First-principles data

hexagonal yttrium scandium gold silicide Y3Sc3AuSi2 (P-62m); PET-MAD-S 1.6 (machine-learned potential) (remark: without LO-TO splitting); highest phonon wavenumber at q = 0 (without LO–TO splitting): 275 1/cm